A freestanding [100]-oriented nanowire, 0.47 nm in diameter, of intermetallic ScAl in No. 221 (3 atoms/cell, cell formula Al2Sc) was studied in PBEsol on rescaled r2SCAN geometries (remark: the relaxation wasn't fully converged), where its largest atomic magnetic moment equals 0.22 μB, its lowest atomic magnetic moment (negative if opposed to the largest) equals 0.02 μB and its net sum of the atomic magnetic moments (per 3-atom cell) equals 0.26 μB.